r2SCAN+rVV10 run on tetragonal PZn (No. 136), without spin polarization finished: theoretical least direct gap = 1.74 eV
r2SCAN+U run on BaFeSi4O10 (P4/ncc) finished: bulk modulus = 89 GPa [experiment: bulk modulus = 62 GPa (gillespite I (tetragonal), single crystal, isothermal, static compression)]
DFT (r2SCAN) run on monoclinic Cu₂IrMn₃ (No. 12) finished: density = 10.09 g/cm³, energy above competing phases = 73 meV/atom, cohesive energy = 4.27 eV/atom, states at Fermi level = 0.39 per eV per atom
DFT (r2SCAN) run on triclinic Cu₃GaO₃ (No. 2) finished: density = 6.43 g/cm³, energy above competing phases = 66 meV/atom, cohesive energy = 4.31 eV/atom, states at Fermi level = 0.01 per eV per atom
HSE06 with spin-orbit coupling run on CsMoO3F (P-421m) finished: excess of the least direct gap over the band gap by HSE06 with spin-orbit coupling = 0.00 eV, narrowing of HSE06's band gap by spin-orbit coupling = 0.00 eV
r2SCAN+U run on monoclinic F₆FeMo (11-1) surface (No. 12) (remark: may be polar) finished: surface energy = 0.72 J/m²
DFT (r2SCAN) run on monoclinic AsCd₃Cr₈InS₁₂Se₃ (No. 6) finished: bulk modulus = 84 GPa
DFT (r2SCAN) run on orthorhombic As₄Ba₃Ni₃ (No. 63) finished: density = 5.98 g/cm³, energy above competing phases = 21 meV/atom, cohesive energy = 4.04 eV/atom, states at Fermi level = 0.39 per eV per atom
DFT (r2SCAN) run on Cu3ZrO5 (P-1) finished: largest atomic moment = 0.60 μB, magnetisation = 0.00 T, lead of parallel spins over the best other order = -47 meV per magnetic atom
DFT (r2SCAN) run on cubic TcZr (211) surface (No. 221) finished: work function = 3.72 eV
DFT (r2SCAN) run on orthorhombic F₂Sr (071) surface (No. 38) finished: surface energy = 0.69 J/m² [experiment: F2Sr (fluorite, Fm-3m): surface energy = 0.356 J/m² (controlled cleavage)]
DFT (r2SCAN) run on tetragonal CuGe₂LaMn (No. 119) finished: bulk modulus = 91 GPa
DFT (r2SCAN) run on trigonal CaGe₄In₃ (No. 164) finished: formation energy = -0.14 eV per atom
r2SCAN+U run on YCoMnF7 (P212121) finished: formation energy = -3.37 eV per atom
r2SCAN+rVV10 run on orthorhombic BiCu₃S₄Sn (No. 61) finished: theoretical least direct gap = 0.52 eV
hybrid DFT (HSE06) run on triclinic CsK₄BaMg₈Ga₈(NO)F₄₈·2H₂O (No. 1) finished: theoretical least direct gap = 3.78 eV, theoretical band gap with spin-orbit coupling = 3.78 eV
DFT (r2SCAN) run on AlMo4N8 (P-3), no spin finished: volume = 14.1 Å³ per atom
DFT (r2SCAN) run on orthorhombic MnSiTi (No. 62), without spin polarization finished: formation energy = -0.46 eV per atom
DFT (r2SCAN) run on hexagonal Fe₃Ge₄Ni₁₇ (11-20) surface (No. 189) finished: surface energy = 1.73 J/m²
r2SCAN+rVV10 run on orthorhombic Al₅BiP₄ (No. 38) finished: volume = 21.2 Å³ per atom
DFT (r2SCAN) run on triclinic MgN₂O₄Sc₂W (No. 1) finished: shear modulus = 90 GPa, Young's modulus = 232 GPa
DFT (r2SCAN) run on hexagonal AlCo₃Mn₂ (No. 194) finished: net magnetic moment = 2.10 μB per atom
DFT (r2SCAN) run on triclinic Al₂MnSn (No. 2) finished: volume = 19.4 Å³ per atom
r2SCAN+rVV10 run on triclinic Au₄S (No. 2) finished: formation energy = 0.00 eV per atom
r2SCAN+rVV10 run on La4CuP4O (C2/m) finished: volume = 23.4 Å³ per atom
DFT (r2SCAN) run on Zr2Mo6N3 (Pmma) finished: theoretical band gap = 0.00 eV
hybrid DFT (HSE06) run on BeB2O4 (Pc) finished: theoretical band gap = 10.38 eV
DFT (r2SCAN) run on orthorhombic CsGeI₃ (No. 19) finished: shear modulus = 5 GPa, Young's modulus = 13 GPa
PET-MAD, harmonic, on a structure that the potential relaxed and DFT didn't run on monoclinic Nb₄Si₃ (No. 15) finished: lowest optical phonon at Γ (negative if imaginary) by a learned potential = 67 cm⁻¹, highest phonon at Γ without the LO shift by a learned potential = 466 cm⁻¹, lowest phonon among the waves that double the cell (negative if imaginary) by a learned potential = 33 cm⁻¹, most imaginary phonon (negative, or 0 if there is none) by a learned potential = 0 cm⁻¹, top of the phonon spectrum by a learned potential = 467 cm⁻¹, mean phonon frequency by a learned potential = 244 cm⁻¹
DFT (r2SCAN) run on hexagonal MoN₄Sc₂ (No. 194) finished: volume = 10.7 Å³ per atom
r2SCAN+rVV10 run on monoclinic Nb₂O₇Ru (No. 12) finished: largest atomic moment = 0.93 μB, magnetisation = 0.00 T, size of the spin polarisation at Fermi level = 0.00 %, lead of parallel spins over the best other order = -82 meV per magnetic atom
DFT (r2SCAN) run on orthorhombic CMnV (No. 18) finished: volume = 10.4 Å³ per atom